Relaxed structures from a DFT study of Fe on Ga's site next to Ge on Ga's site in Ga2O3 (C2/m)

They can include metastable forms and reference structures, such as a clean host or a free molecule. Learned potentials proposed many of the starting structures, and made any amorphous part.

A periodic cell (FeGa66GeO102, net moment 4 μB), relaxed in DD-r2SCAN (26.5% exact exchange):
170
Lattice="-3.3153 -4.5262 -11.2031 -1.3831 -12.0698 5.6015 -10.7797 6.0349 -5.6015" pbc="T T T"
Ga -13.415 1.504 -15.151
O -12.934 -4.534 -13.392
O -12.937 -1.508 -13.393
O -12.943 1.506 -13.392
Ga -10.094 -3.02 -12.854
Ga -10.094 -0.002 -12.847
O -9.103 -4.526 -12.575
O -9.113 -1.512 -12.565
Ga -13.289 -6.041 -12.244
Ga -13.288 -3.021 -12.245
Ga -13.295 -0.001 -12.238
O -11.406 -6.064 -11.557
O -5.339 -4.531 -11.562
O -11.422 -3.024 -11.564
O -11.424 -0.003 -11.558
O -7.373 -6.043 -10.855
O -13.462 -7.554 -10.849
O -13.453 -4.538 -10.849
O -7.382 -3.026 -10.839
O -13.462 -1.513 -10.849
Ga -11.618 -10.562 -10.182
Ga -11.604 -7.553 -10.171
Ga -5.504 -6.035 -10.153
Ga -11.584 -4.527 -10.17
Ga -5.501 -3.015 -10.165
Ga -11.593 -1.509 -10.162
Ga -11.594 1.508 -10.158
O -9.693 -4.534 -9.87
O -9.623 -7.607 -9.798
O -3.608 -6.044 -9.844
O -9.7 -1.512 -9.839
O -9.705 1.501 -9.832
Ga -8.713 -0.004 -9.551
Ge -8.695 -9.074 -9.541
Ga -8.67 -6.01 -9.536
Ga -8.714 -3.022 -9.546
O -11.897 -12.059 -9.02
O -11.92 -9.065 -9.03
O -5.837 -7.55 -9.006
O -11.905 -6.045 -9.033
O -5.821 -4.52 -9.019
O -11.93 -3.02 -9.016
O -5.838 -1.51 -9.012
O -11.946 0 -9.007
O -11.937 3.02 -9.006
O -8.195 -9.179 -7.905
O -8.266 -12.083 -7.781
O -8.167 -5.907 -7.832
O -8.261 -2.989 -7.788
O -8.256 0.008 -7.79
Ga -5.398 -13.579 -7.251
Ga -11.506 -9.057 -7.25
Ga -11.487 -6.031 -7.254
Ga -11.475 -3.012 -7.252
Ga -5.386 -10.566 -7.25
Ga -5.392 -7.543 -7.232
Ga -5.398 -4.525 -7.249
Ga -5.389 -1.508 -7.25
Ga -11.482 0.008 -7.248
Ga -11.481 3.015 -7.245
O -4.401 -12.077 -6.972
O -10.496 -10.559 -6.982
O -4.396 -9.058 -6.977
O -10.557 -7.551 -7.001
O -4.402 -6.031 -6.971
O -10.501 -4.521 -6.971
O -4.402 -3.016 -6.967
O -10.501 -1.498 -6.96
O -10.494 1.512 -6.956
O -10.5 4.523 -6.96
Ga -8.601 -13.587 -6.626
Ga -8.603 -10.581 -6.608
Fe -8.606 -7.525 -6.634
Ga -8.59 -4.516 -6.634
Ga -2.517 -3.021 -6.634
Ga -8.596 -1.499 -6.635
Ga -8.591 1.513 -6.642
O -6.721 -13.587 -5.957
O -6.71 -10.586 -5.968
O -12.809 -6.025 -5.953
O -6.711 -1.492 -5.958
O -6.713 1.519 -5.962
O -12.817 -9.065 -5.947
O -6.658 -7.551 -5.906
O -6.694 -4.49 -5.943
O -8.765 -12.1 -5.236
O -8.747 -9.181 -5.219
O -8.743 -5.901 -5.194
O -2.687 -4.53 -5.234
O -8.756 -2.984 -5.242
O -2.672 -1.505 -5.247
O -8.754 0.011 -5.244
O -8.752 3.026 -5.243
Ga -6.881 -12.071 -4.561
Ga -6.894 -9.051 -4.572
Ga -12.956 -7.544 -4.562
Ga -6.897 -6.031 -4.567
Ga -6.877 -3.014 -4.568
Ga -6.879 0.003 -4.568
Ga -6.882 3.019 -4.568
O -4.989 -15.089 -4.241
O -4.982 -12.078 -4.241
O -4.989 -9.065 -4.229
O -11.055 -7.545 -4.242
O -4.992 -6.032 -4.211
O -11.088 -4.517 -4.226
O -4.979 -3.004 -4.22
O -11.069 -1.507 -4.24
O -4.985 0.011 -4.239
O -11.054 1.506 -4.236
Ga -4.003 -10.568 -3.954
Ga -10.078 -9.066 -3.962
Ga -4.017 -7.55 -3.964
Ga -10.08 -6.022 -3.956
Ga -10.083 -3.019 -3.959
Ga -3.997 -1.495 -3.96
Ga -4.005 -13.585 -3.949
Ga -4.012 -4.523 -3.94
Ga -10.074 -0.007 -3.95
Ga -10.076 3.017 -3.95
O -7.203 -10.572 -3.407
O -7.251 -7.544 -3.405
O -7.197 -4.508 -3.398
O -7.219 -1.503 -3.412
O -7.223 1.514 -3.416
O -3.537 -13.586 -2.191
O -3.542 -10.571 -2.191
O -9.641 -9.051 -2.189
O -3.55 -7.557 -2.199
O -9.646 -6.033 -2.183
O -3.58 -4.523 -2.159
O -9.631 -3.022 -2.193
O -3.543 -1.494 -2.196
O -3.554 1.513 -2.188
Ga -6.778 -7.546 -1.655
Ga -6.771 -1.508 -1.653
Ga -6.764 -10.564 -1.649
Ga -6.763 -4.524 -1.646
O -5.78 -12.073 -1.36
O -5.786 -9.049 -1.359
O -11.879 -4.526 -1.365
O -5.789 -6.039 -1.342
O -5.786 -3.012 -1.327
Ga -3.894 -6.065 -1.06
Ga -3.892 -2.985 -1.055
Ga -3.889 -12.077 -1.037
Ga -3.892 -9.064 -1.044
Ga -9.985 -7.545 -1.046
Ga -9.986 -4.526 -1.047
Ga -3.894 0.009 -1.037
O -2.026 -9.039 -0.358
O -8.097 -7.526 -0.353
O -2.044 -6.01 -0.358
O -8.094 -4.526 -0.352
O -2.041 -3.043 -0.352
O -4.063 -10.552 0.359
O -4.062 -7.531 0.358
O -10.157 -6.037 0.357
O -4.113 -4.53 0.433
Ga -2.192 -10.56 1.041
Ga -2.181 -7.548 1.038
Ga -2.16 -4.528 1.058
O -6.368 -9.037 1.36
O -6.337 -5.987 1.355
Ga -5.387 -10.551 1.651
Ga -5.366 -7.551 1.662
O -2.533 -12.073 2.19
O -2.545 -9.048 2.191
O -2.507 -6.041 2.185
Ga -2.082 -12.071 3.951

A periodic cell (FeGa66GeO102, charge +2, net moment 4 μB), relaxed in r2SCAN:
170
Lattice="-3.3555 -4.5596 -11.2827 -1.3864 -12.1589 5.6413 -10.8701 6.0794 -5.6413" pbc="T T T"
Ga -13.525 -1.518 -15.252
Ga -13.529 1.523 -15.26
O -13.066 -4.552 -13.477
O -13.056 -1.515 -13.481
O -13.051 1.528 -13.489
Ga -10.18 -0.01 -12.956
Ga -10.185 -3.042 -12.942
O -9.184 -1.524 -12.667
O -9.195 -4.561 -12.638
Ga -13.417 -6.06 -12.312
Ga -13.404 -3.031 -12.32
Ga -13.397 0.006 -12.329
O -11.52 -6.081 -11.62
O -5.399 -4.565 -11.631
O -11.511 -3.044 -11.628
O -11.505 0.014 -11.643
O -13.585 -7.593 -10.902
O -7.448 -6.09 -10.914
O -13.573 -4.558 -10.911
O -7.449 -3.045 -10.926
O -13.561 -1.513 -10.921
Ga -11.68 -10.644 -10.243
Ga -11.692 -7.598 -10.232
Ga -5.556 -6.081 -10.24
Ga -11.68 -4.558 -10.227
Ga -5.572 -3.047 -10.224
Ga -11.672 -1.519 -10.232
Ga -11.669 1.525 -10.24
O -9.778 -7.621 -9.885
O -3.649 -6.078 -9.905
O -9.761 -4.579 -9.851
O -9.761 -1.519 -9.906
O -9.743 1.55 -9.933
Ga -8.778 -9.146 -9.668
Ga -8.787 -6.108 -9.635
Ga -8.774 -3.041 -9.613
Ga -8.777 0.007 -9.626
O -12.041 -12.156 -9.088
O -12.024 -9.119 -9.073
O -5.935 -7.6 -9.086
O -12.016 -6.09 -9.057
O -5.944 -4.575 -9.064
O -12.021 -3.044 -9.07
O -5.93 -1.523 -9.074
O -12.01 0.011 -9.082
O -11.982 3.06 -9.088
O -8.293 -12.193 -7.87
O -8.318 -9.153 -7.878
O -8.311 0.007 -7.852
O -8.388 -6.174 -7.771
O -8.315 -3.051 -7.832
Ga -5.445 -13.674 -7.296
Ga -5.441 -10.632 -7.309
Ga -11.563 -9.145 -7.308
Ga -5.429 -7.591 -7.333
Ga -11.566 -6.074 -7.295
Ga -5.452 -4.561 -7.296
Ga -11.565 -3.038 -7.299
Ga -5.457 -1.521 -7.3
Ga -11.559 0.002 -7.304
Ga -11.561 3.046 -7.3
O -4.457 -12.152 -7.004
O -10.555 -10.649 -7.031
O -4.46 -9.106 -7
O -10.514 -7.61 -6.991
O -4.454 -6.078 -7.004
O -10.569 -4.567 -6.978
O -4.464 -3.043 -7.01
O -10.571 -1.522 -7.01
O -10.569 1.526 -7.02
O -10.567 4.573 -7.03
Ga -8.664 -13.703 -6.697
Ga -8.652 -10.7 -6.728
Fe -8.664 -7.649 -6.712
Ga -2.548 -3.037 -6.692
Ga -8.666 -1.503 -6.69
Ga -8.668 1.519 -6.688
Ga -8.684 -4.51 -6.637
O -6.859 -7.574 -6.061
O -6.783 -13.68 -5.996
O -6.797 -10.609 -6.009
O -12.877 -9.085 -5.998
O -12.891 -6.091 -5.991
O -6.813 -4.601 -5.996
O -6.79 -1.529 -5.991
O -6.79 1.527 -6.001
O -8.832 -12.146 -5.298
O -8.839 -9.03 -5.331
O -2.688 -4.543 -5.286
O -8.837 -3.038 -5.262
O -2.718 -1.517 -5.283
O -8.838 0.002 -5.281
O -8.837 3.045 -5.282
O -8.883 -6.023 -5.157
Ga -6.957 -12.169 -4.591
Ga -6.929 -9.132 -4.585
Ga -13.112 -7.585 -4.601
Ga -6.945 -3.019 -4.572
Ga -6.958 0.004 -4.585
Ga -6.947 3.033 -4.591
Ga -6.929 -6.046 -4.549
O -5.047 -15.202 -4.264
O -5.054 -12.149 -4.262
O -5.037 -9.11 -4.281
O -11.107 -7.516 -4.259
O -5.029 -6.084 -4.281
O -5.041 -3.048 -4.269
O -11.16 -1.521 -4.259
O -5.051 -0.008 -4.268
O -11.165 1.525 -4.259
O -11.124 -4.595 -4.229
Ga -4.069 -13.674 -3.969
Ga -4.047 -10.637 -3.977
Ga -10.153 -9.101 -3.969
Ga -4.025 -7.599 -3.981
Ga -4.032 -4.56 -3.989
Ga -4.058 -1.523 -3.977
Ga -10.17 0.008 -3.971
Ge -10.176 -6.051 -3.942
Ga -10.15 -3.01 -3.946
O -7.288 -7.595 -3.458
O -7.335 -10.627 -3.448
O -7.294 -4.541 -3.414
O -7.312 -1.514 -3.42
O -7.306 1.521 -3.431
O -9.707 -6.067 -2.254
O -3.584 -13.676 -2.201
O -3.572 -10.642 -2.206
O -9.698 -9.1 -2.208
O -3.558 -7.608 -2.211
O -3.56 -4.562 -2.219
O -9.708 -3.035 -2.179
O -3.57 -1.523 -2.208
O -3.567 1.503 -2.214
Ga -6.847 -10.636 -1.668
Ga -6.823 -7.599 -1.668
Ga -6.816 -4.553 -1.643
Ga -6.832 -1.518 -1.65
O -5.854 -12.155 -1.387
O -5.838 -9.122 -1.396
O -5.828 -6.081 -1.387
O -11.961 -4.559 -1.379
O -5.831 -3.034 -1.356
Ga -3.947 -12.157 -1.056
Ga -3.926 -9.122 -1.054
Ga -3.91 -6.085 -1.063
Ga -3.915 -3.045 -1.06
Ga -10.065 -7.618 -1.008
Ga -10.073 -4.525 -0.998
Ga -3.931 -0.006 -1.048
O -8.176 -7.583 -0.38
O -2.027 -6.087 -0.361
O -8.174 -4.564 -0.358
O -2.031 -3.038 -0.363
O -2.023 -9.147 -0.347
O -4.081 -7.615 0.346
O -10.226 -6.071 0.336
O -4.082 -4.568 0.337
O -4.102 -10.652 0.354
Ga -2.242 -10.637 1.044
Ga -2.199 -7.599 1.047
Ga -2.197 -4.564 1.036
O -6.426 -9.129 1.358
O -6.417 -6.1 1.361
Ga -5.421 -7.621 1.642
Ga -5.445 -10.651 1.66
O -2.531 -12.154 2.206
O -2.524 -9.129 2.204
O -2.558 -6.078 2.203
Ga -2.099 -12.153 3.993

A periodic cell (FeGa66GeO102, charge +1, net moment 5 μB), relaxed in r2SCAN:
170
Lattice="-3.3555 -4.5596 -11.2827 -1.3864 -12.1589 5.6413 -10.8701 6.0794 -5.6413" pbc="T T T"
Ga -13.529 -1.521 -15.252
Ga -13.522 1.521 -15.263
O -13.057 -4.559 -13.486
O -13.054 -1.517 -13.484
O -13.046 1.528 -13.491
Ga -10.184 -0.003 -12.954
Ga -10.187 -3.043 -12.944
O -9.193 -4.564 -12.657
O -9.192 -1.523 -12.666
Ga -13.41 -6.068 -12.323
Ga -13.407 -3.036 -12.327
Ga -13.401 0.005 -12.33
O -11.52 -6.085 -11.638
O -5.394 -4.561 -11.636
O -11.52 -3.04 -11.638
O -11.515 0.009 -11.643
O -13.578 -7.598 -10.917
O -7.446 -6.081 -10.922
O -13.576 -4.559 -10.922
O -7.448 -3.042 -10.929
O -13.569 -1.515 -10.924
Ga -11.681 -10.644 -10.247
Ga -11.684 -7.594 -10.235
Ga -5.558 -6.081 -10.228
Ga -11.689 -4.552 -10.237
Ga -5.56 -3.041 -10.232
Ga -11.686 -1.514 -10.236
Ga -11.679 1.526 -10.237
O -9.774 -7.602 -9.892
O -3.643 -6.078 -9.911
O -9.78 -4.554 -9.901
O -9.778 -1.512 -9.912
O -9.768 1.536 -9.913
Ga -8.785 -9.132 -9.651
Ga -8.786 -6.071 -9.63
Ga -8.786 -3.031 -9.63
Ga -8.784 0.005 -9.624
O -12.046 -12.157 -9.087
O -12.043 -9.124 -9.093
O -5.913 -7.599 -9.065
O -12.042 -6.075 -9.08
O -5.916 -4.561 -9.074
O -12.039 -3.036 -9.075
O -5.913 -1.521 -9.079
O -12.033 0.01 -9.08
O -11.999 3.06 -9.08
O -8.308 -9.157 -7.874
O -8.317 -3.023 -7.855
O -8.315 0.008 -7.851
O -8.31 -12.173 -7.85
O -8.338 -6.055 -7.838
Ga -5.438 -13.68 -7.295
Ga -5.439 -10.639 -7.302
Ga -11.592 -9.129 -7.317
Ga -5.43 -7.594 -7.292
Ga -11.59 -6.075 -7.31
Ga -5.449 -4.562 -7.301
Ga -11.572 -3.037 -7.305
Ga -5.452 -1.521 -7.304
Ga -11.571 0.003 -7.305
Ga -11.566 3.043 -7.296
O -4.447 -12.16 -7.013
O -10.578 -10.638 -7.029
O -4.448 -9.119 -7.01
O -10.61 -7.603 -7.012
O -4.442 -6.071 -7.011
O -10.584 -4.563 -6.994
O -4.459 -3.041 -7.013
O -10.579 -1.519 -7.016
O -10.577 1.522 -7.015
O -10.568 4.567 -7.027
Ga -8.667 -13.69 -6.691
Ga -8.669 -10.666 -6.682
Fe -8.672 -7.634 -6.749
Ga -8.673 -4.522 -6.706
Ga -2.549 -3.04 -6.687
Ga -8.67 -1.506 -6.694
Ga -8.67 1.515 -6.684
O -6.776 -13.683 -5.999
O -6.778 -10.637 -6.001
O -12.902 -9.099 -5.988
O -6.767 -7.578 -5.979
O -12.908 -6.078 -5.984
O -6.801 -4.583 -6
O -6.787 -1.527 -5.998
O -6.786 1.523 -5.998
O -8.834 -12.164 -5.286
O -8.826 -9.141 -5.278
O -2.696 -4.546 -5.283
O -8.837 -3.047 -5.287
O -2.72 -1.515 -5.279
O -8.839 -0.003 -5.284
O -8.838 3.039 -5.278
O -8.88 -6.058 -5.19
Ga -6.944 -12.159 -4.591
Ga -6.937 -9.12 -4.592
Ga -13.105 -7.592 -4.603
Ga -6.912 -6.084 -4.581
Ga -6.944 -3.042 -4.593
Ga -6.955 -0.004 -4.59
Ga -6.949 3.033 -4.589
O -5.031 -15.199 -4.27
O -5.035 -12.157 -4.262
O -5.03 -9.117 -4.258
O -5.015 -6.079 -4.255
O -5.038 -3.048 -4.266
O -11.155 -1.534 -4.266
O -5.049 -0.005 -4.265
O -11.163 1.518 -4.263
O -11.105 -7.541 -4.249
O -11.116 -4.615 -4.239
Ga -4.047 -13.677 -3.969
Ga -4.04 -10.639 -3.973
Ga -10.136 -9.131 -3.971
Ga -4.026 -7.604 -3.973
Ge -10.162 -6.075 -3.965
Ga -4.028 -4.557 -3.975
Ga -10.143 -3.028 -3.967
Ga -4.058 -1.522 -3.974
Ga -10.172 -0.001 -3.975
O -7.3 -10.638 -3.436
O -7.302 -7.598 -3.432
O -7.293 -4.564 -3.434
O -7.309 -1.529 -3.434
O -7.305 1.516 -3.434
O -9.709 -6.077 -2.268
O -3.573 -13.678 -2.197
O -3.57 -10.643 -2.198
O -9.706 -9.112 -2.198
O -3.559 -7.606 -2.199
O -3.556 -4.556 -2.205
O -9.704 -3.044 -2.197
O -3.568 -1.521 -2.207
O -3.569 1.512 -2.211
Ga -6.836 -10.638 -1.662
Ga -6.82 -7.6 -1.661
Ga -6.816 -4.56 -1.663
Ga -6.83 -1.523 -1.662
O -5.847 -12.16 -1.374
O -5.836 -9.122 -1.372
O -5.824 -6.081 -1.376
O -11.954 -4.565 -1.385
O -5.831 -3.04 -1.367
Ga -3.912 -6.082 -1.05
Ga -3.945 -12.159 -1.048
Ga -3.927 -9.121 -1.045
Ga -10.064 -7.623 -1.016
Ga -10.063 -4.533 -1.014
Ga -3.917 -3.039 -1.048
Ga -3.928 -0.003 -1.048
O -8.176 -7.588 -0.375
O -2.03 -6.086 -0.354
O -8.17 -4.569 -0.374
O -2.031 -3.036 -0.352
O -2.026 -9.143 -0.344
O -10.226 -6.078 0.325
O -4.107 -10.645 0.363
O -4.084 -7.611 0.362
O -4.082 -4.562 0.352
Ga -2.239 -10.645 1.042
Ga -2.198 -7.603 1.049
Ga -2.2 -4.561 1.055
O -6.429 -9.119 1.371
O -6.421 -6.09 1.361
Ga -5.448 -10.643 1.665
Ga -5.425 -7.607 1.662
O -2.53 -12.16 2.207
O -2.518 -9.136 2.205
O -2.546 -6.086 2.207
Ga -2.094 -12.158 3.992

A periodic cell (FeGa66GeO102, net moment 4 μB), relaxed in r2SCAN:
170
Lattice="-3.3555 -4.5596 -11.2827 -1.3864 -12.1589 5.6413 -10.8701 6.0794 -5.6413" pbc="T T T"
Ga -13.537 1.516 -15.256
O -13.043 -4.568 -13.486
O -13.044 -1.519 -13.488
O -13.051 1.518 -13.487
Ga -10.189 -3.041 -12.948
Ga -10.19 -0.001 -12.941
O -9.19 -4.558 -12.666
O -9.2 -1.522 -12.658
Ga -13.408 -6.086 -12.332
Ga -13.407 -3.043 -12.333
Ga -13.414 -0.001 -12.327
O -11.508 -6.107 -11.636
O -5.395 -4.565 -11.641
O -11.524 -3.047 -11.644
O -11.526 -0.003 -11.638
O -13.581 -7.609 -10.929
O -7.445 -6.088 -10.933
O -13.572 -4.572 -10.927
O -7.453 -3.048 -10.919
O -13.58 -1.525 -10.928
Ga -11.721 -10.638 -10.253
Ga -11.707 -7.609 -10.243
Ga -5.558 -6.08 -10.225
Ga -11.685 -4.562 -10.24
Ga -5.557 -3.038 -10.235
Ga -11.695 -1.521 -10.233
Ga -11.696 1.519 -10.229
O -9.712 -7.661 -9.867
O -3.648 -6.089 -9.911
O -9.778 -4.569 -9.935
O -9.788 -1.523 -9.907
O -9.792 1.513 -9.901
Ge -8.772 -9.139 -9.602
Ga -8.746 -6.055 -9.596
Ga -8.794 -3.044 -9.611
Ga -8.793 -0.004 -9.616
O -12.01 -12.148 -9.085
O -12.031 -9.129 -9.092
O -5.903 -7.605 -9.071
O -12.014 -6.092 -9.095
O -5.889 -4.555 -9.082
O -12.042 -3.043 -9.081
O -5.904 -1.521 -9.076
O -12.058 0 -9.072
O -12.05 3.042 -9.071
O -8.266 -9.234 -7.949
O -8.24 -5.962 -7.876
O -8.329 -12.172 -7.836
O -8.325 -3.011 -7.843
O -8.32 0.008 -7.845
Ga -5.45 -13.679 -7.305
Ga -5.436 -10.645 -7.303
Ga -11.599 -9.121 -7.302
Ga -5.445 -7.599 -7.286
Ga -11.581 -6.078 -7.306
Ga -5.448 -4.558 -7.302
Ga -11.574 -3.035 -7.306
Ga -5.44 -1.519 -7.303
Ga -11.579 0.007 -7.302
Ga -11.579 3.037 -7.3
O -4.444 -12.167 -7.023
O -10.586 -10.636 -7.034
O -4.44 -9.124 -7.028
O -10.63 -7.606 -7.048
O -4.446 -6.076 -7.022
O -10.591 -4.555 -7.023
O -4.445 -3.038 -7.018
O -10.591 -1.51 -7.012
O -10.583 1.522 -7.009
O -10.59 4.556 -7.012
Ga -8.676 -13.688 -6.674
Ga -8.68 -10.662 -6.655
Fe -8.68 -7.579 -6.686
Ga -8.667 -4.547 -6.68
Ga -2.545 -3.042 -6.682
Ga -8.671 -1.509 -6.683
Ga -8.666 1.525 -6.691
O -6.78 -13.686 -5.997
O -6.77 -10.662 -6.008
O -12.921 -9.13 -5.988
O -6.729 -7.607 -5.954
O -12.912 -6.072 -5.993
O -6.753 -4.526 -5.983
O -6.77 -1.505 -5.997
O -6.772 1.53 -6.002
O -8.84 -12.189 -5.275
O -8.823 -9.241 -5.266
O -2.715 -4.563 -5.274
O -8.831 -3.006 -5.281
O -2.7 -1.517 -5.286
O -8.828 0.011 -5.284
O -8.827 3.049 -5.284
O -8.819 -5.952 -5.24
Ga -6.94 -12.161 -4.592
Ga -6.955 -9.118 -4.606
Ga -13.062 -7.599 -4.593
Ga -6.958 -6.075 -4.6
Ga -6.936 -3.035 -4.598
Ga -6.938 0.004 -4.599
Ga -6.94 3.042 -4.601
O -5.033 -15.201 -4.268
O -5.027 -12.167 -4.269
O -5.035 -9.131 -4.259
O -11.147 -7.601 -4.27
O -11.178 -4.551 -4.254
O -11.16 -1.518 -4.267
O -5.029 0.011 -4.267
O -11.144 1.517 -4.265
O -5.038 -6.077 -4.241
O -5.023 -3.027 -4.247
Ga -4.042 -13.685 -3.975
Ga -4.04 -10.645 -3.98
Ga -10.159 -9.132 -3.99
Ga -4.054 -7.605 -3.99
Ga -10.162 -6.068 -3.984
Ga -4.049 -4.557 -3.967
Ga -10.166 -3.042 -3.984
Ga -4.032 -1.507 -3.985
Ga -10.157 -0.007 -3.976
Ga -10.158 3.04 -3.975
O -7.274 -10.649 -3.433
O -7.321 -7.6 -3.432
O -7.269 -4.543 -3.423
O -7.288 -1.514 -3.436
O -7.292 1.526 -3.441
O -3.558 -13.686 -2.206
O -3.563 -10.648 -2.207
O -9.708 -9.117 -2.206
O -3.571 -7.613 -2.215
O -9.713 -6.078 -2.2
O -3.602 -4.557 -2.175
O -9.699 -3.044 -2.208
O -3.565 -1.506 -2.21
O -3.575 1.524 -2.203
Ga -6.819 -10.642 -1.664
Ga -6.833 -7.602 -1.672
Ga -6.817 -4.557 -1.661
Ga -6.826 -1.518 -1.667
O -5.826 -12.162 -1.372
O -5.833 -9.116 -1.372
O -5.836 -6.084 -1.355
O -11.973 -4.56 -1.377
O -5.833 -3.034 -1.339
Ga -3.924 -9.131 -1.053
Ga -10.063 -7.6 -1.056
Ga -3.927 -6.11 -1.069
Ga -10.065 -4.56 -1.057
Ga -3.924 -3.008 -1.063
Ga -3.92 -12.165 -1.046
Ga -3.926 0.009 -1.045
O -2.042 -9.106 -0.358
O -8.159 -7.582 -0.354
O -2.059 -6.055 -0.358
O -8.157 -4.56 -0.352
O -2.056 -3.064 -0.352
O -4.094 -10.631 0.358
O -4.093 -7.587 0.357
O -10.235 -6.081 0.356
O -4.142 -4.563 0.432
Ga -2.206 -10.638 1.05
Ga -2.196 -7.603 1.046
Ga -2.174 -4.561 1.066
O -6.415 -9.104 1.372
O -6.385 -6.033 1.369
Ga -5.426 -10.63 1.665
Ga -5.403 -7.607 1.677
O -2.559 -12.161 2.205
O -2.571 -9.114 2.206
O -2.534 -6.085 2.201
Ga -2.093 -12.16 3.977
